{"compound": "trigonal YScGaN3", "space_group": "P3m1", "system": "-2.25% biaxial strain in (0001), no Poisson relaxation", "method": "DFT (LDA)", "mean electron effective mass [m_e]": 0.33}
{"compound": "cubic Ba2MgWSe6", "space_group": "Fm-3m", "method": "DFT (PBEsol)", "bulk modulus [GPa]": 57}